{"compound": "Ga2S3", "space_group": "R-3c", "method": "PBEsol", "electron effective mass m* [m_e]": 0.08}
{"compound": "antifluorite Li2Se", "space_group": "Fm-3m", "system": "at a pressure of 4 GPa", "method": "vdW-DF-cx", "electron effective mass m* [m_e]": 0.36}
{"compound": "GaAlN2", "space_group": "R3m", "system": "+1.6% (0001) biaxial strain", "method": "PBE", "electron effective mass m* [m_e]": 0.21}
{"compound": "Au2S", "space_group": "Pn-3m", "system": "at a pressure of 1 GPa", "method": "rSCAN", "electron effective mass m* [m_e]": 0.21}
{"compound": "cubic BAs", "space_group": "F-43m", "method": "LDA", "electron effective mass m* [m_e]": 0.29}
{"compound": "3C-SiC", "space_group": "F-43m", "method": "PBE", "electron effective mass m* [m_e]": 0.29, "measured": "electron mass = 0.31 m_e (zincblende)"}
{"compound": "BAlN2", "space_group": "Pmc21", "method": "r²SCAN+D3(BJ)", "electron effective mass m* [m_e]": 0.68}
{"compound": "InGaB2N4", "space_group": "I-4", "method": "PBE", "electron effective mass m* [m_e]": 0.41}
{"compound": "wurtzite BP", "space_group": "P63mc", "system": "at 8 GPa", "method": "WC", "electron effective mass m* [m_e]": 0.33, "measured": "BP (zincblende, F-43m) at ambient pressure: electron mass = 0.67 m_e (300 K)"}
{"compound": "w-BN", "system": "+0.8% (11-20) biaxial strain", "method": "PBEsol", "electron effective mass m* [m_e]": 0.41}
{"compound": "hexagonal diamond Si", "space_group": "P6_3/mmc", "system": "at a pressure of 4 GPa", "method": "rSCAN", "electron effective mass m* [m_e]": 0.26, "measured": "Si (phase not stated) at ambient pressure: electron mass = 0.19 m_e (smallest effective mass)"}
{"compound": "rock-salt RbF", "space_group": "Fm-3m", "method": "PBE", "electron effective mass m* [m_e]": 0.48}
{"compound": "rock salt NaBr", "system": "-1.5% (110) biaxial strain", "method": "PBEsol", "electron effective mass m* [m_e]": 0.31}
{"compound": "baddeleyite (ZrO2)", "method": "PBE", "electron effective mass m* [m_e]": 1.65}
{"compound": "zinc blende ZnO", "system": "+1% (001) biaxial strain", "method": "WC", "electron effective mass m* [m_e]": 0.11, "measured": "unstrained ZnO (phase not stated): electron mass = 0.24 m_e (single crystal, bare mass, above LO phonon frequency, Faraday effect)"}
{"compound": "AlBPSb", "space_group": "P3m1", "system": "at a pressure of 6 GPa", "method": "PBEsol+D3(BJ)", "remark": "doubtful", "electron effective mass m* [m_e]": 0.26}
{"compound": "zinc-blende ZnS", "space_group": "F-43m", "system": "+2.4% biaxial strain in the (001) plane", "method": "LDA", "electron effective mass m* [m_e]": 0.16, "measured": "unstrained ZnS (cubic, F-43m): electron mass = 0.34 m_e"}
{"compound": "zinc blende AlP", "system": "+1.5% (001) biaxial strain", "method": "LDA (VWN)", "remark": "doubtful: the result may have an error that comes from the set-up or the analysis", "electron effective mass m* [m_e]": 0.35}
{"compound": "fluorite CaF2", "method": "RPBE", "electron effective mass m* [m_e]": 0.56}
{"compound": "ScYGaN3", "space_group": "P3m1", "system": "on the lattice of ScInGaN3", "method": "PBE", "electron effective mass m* [m_e]": 0.35}
{"compound": "CsAu", "space_group": "Pm-3m", "system": "+1.2% (110) biaxial strain", "method": "PBEsol", "remark": "doubtful", "electron effective mass m* [m_e]": 0.22}
{"compound": "zinc-blende CdTe", "space_group": "F-43m", "method": "r²SCAN+rVV10", "electron effective mass m* [m_e]": 0.09, "measured": "electron mass = 0.1 m_e (298 K)"}
{"compound": "NaN3", "space_group": "R-3m", "system": "+3% uniaxial strain along [11-20], other dimensions held", "method": "PBEsol", "electron effective mass m* [m_e]": 1.46}
{"compound": "NaLi5S3", "space_group": "Imm2", "method": "PBEsol", "remark": "doubtful", "electron effective mass m* [m_e]": 0.43}